Hg3MgSe2Te2 (space group Pmm2), Cu substitutional on Hg (Cu_Hg) (next to 2 Se and 2 Te), substitution level 1/12 by r2SCAN+D4+SOC (remark: doubtful: it includes the strain energy of another functional's geometry) => substitution energy 0.47 eV
NbNi5 (space group F-43m), Mo substituting for Nb, 1 in 4 by SG4 => substitution energy 1.23 eV
InGa4Sb5 (space group I-4), Si substituting for Ga, 1 in 12 by PBEsol (remark: doubtful) => substitution energy 1.16 eV
Pd3Te4 (space group C2/m), Se substitutional on Te (Se_Te) (4-fold site), substitution level 1/16 by HSE06 (remark: doubtful: it includes the strain energy of another functional's geometry) => substitution energy 0.28 eV
PtCaGe (space group P31m), Sn substitutional on Ge (Sn_Ge), substitution level 1/9 by PBEsol => substitution energy -0.12 eV
GeAs2Te4 (space group R-3m), Re substitutional on Te (Re_Te) (3-fold site), substitution level 1/16 by LDA (remark: doubtful: it includes the strain energy of another functional's geometry) => substitution energy 1.73 eV
In5IrCe (space group P4/mmm), Mn substitutional on Ir (Mn_Ir), substitution level 1/4 by PBEsol => substitution energy 1.52 eV
L21 AlNi2Hf, Ga substitutional on Hf (Ga_Hf), substitution level 1/8 by HSE06 => substitution energy 0.79 eV
KNaLi2S2 (space group P4mm), Sr substituting for K, 1 in 4 by HSE06 (remark: doubtful: it includes the strain energy of another functional's geometry) => substitution energy 0.65 eV
L12 Pt3Sn (space group Pm-3m), Be substituting for Sn, 1 in 8 by PBEsol => substitution energy 0.52 eV
Ag3NO3Se (space group R3c), I substitutional on Se (I_Se), substitution level 1/4 by LDA (remark: doubtful: it includes the strain energy of another functional's geometry) => substitution energy 2.66 eV
NbSi (space group P213), Ta substitutional on Nb (Ta_Nb), substitution level 1/16 by vdW-DF3-opt2 (remark: doubtful: it includes the strain energy of another functional's geometry) => substitution energy 0.04 eV